## orthorhombic Gd₃MoC₇ (space group Cmcm, no. 63)
PBE+U results
a-axis length: 3.794 Å
lattice parameter b: 18.11 Å
cell length c: 8.040 Å

## Hf4CN3 (space group C2/m), +1.5% biaxial strain in the (001) plane
GGA-PBE results
a-axis length: 10.87 Å
lattice parameter b: 3.276 Å
cell length c: 5.544 Å
D_calc: 13.12 g/cc
mean nearest-neighbor separation: 2.271 Å
shortest C–neighbor distance in the first coordination shell: 2.260 Å

## cubic Mg₃CdTe₄ (space group P-43m, no. 215)
GGA-PBE results
a-axis length: 6.535 Å
D_calc: 4.140 g/cc
mean nearest-neighbor separation: 2.824 Å

## hexagonal TiNbN₂ (space group P-6m2, no. 187), +2% axial strain in the [0001] direction
GGA-PBEsol results
a-axis length: 2.925 Å
cell length c: 5.402 Å
D_calc: 7.002 g/cc
mean nearest-neighbor separation: 2.155 Å
shortest Nb–neighbor distance in the first coordination shell: 2.178 Å
longest center-to-vertex distance in the Nb coordination polyhedron: 2.178 Å